First-principles data

r2SCAN predicts that AgHgZnInSeS3 [P1] has a cohesive energy of 2.89 eV/atom.
r2SCAN gives NaCaTiTaO6 [P21] a cohesive energy of 6.44 eV/atom.